First-principles data

[PET-OMat-S+D3(BJ) (machine-learned potential)] SnPtS4 (P2/m, no. 10), biaxially strained by +0.5% in the (100) plane: total energy per atom referenced to zero strain = 0.568 meV/atom, mean biaxial stress (tension positive) = 0.888 GPa
[DFT-PBEsol] TaTiV2O8 (Cm, no. 8), biaxially strained by -2% in the (001) plane (remark: doubtful): total energy per atom referenced to zero strain = 11.21 meV/atom